| compound | space group | case | functional | result |
|---|---|---|---|---|
| Mo5CrN6 | C2/m | -3% biaxial strain in the (001) plane, other dimensions held | DFT-LDA | theoretical band gap 0.00 eV |
| intermetallic Ti2RhAl | P4/mmm | - | GGA-PBEsol | formation energy -0.58 eV per atom |